DFT results

According to MGGAC, Au8Ag (space group I4/mmm) has a density of states within about 0.2 eV of the Fermi energy of 0.249 states/eV per atom.

According to MS-B86bl, MnCo<sub>3</sub>Fe<sub>2</sub>Ni<sub>2</sub> (space group P-4m2) (remark: not the ground state) has a density of states within about 0.2 eV of the Fermi energy of 0.830 states/eV per atom, a DOS spin polarization near E<sub>F</sub> of -37.36 % and a highest spin moment of any atom of 3.153 Bohr magnetons.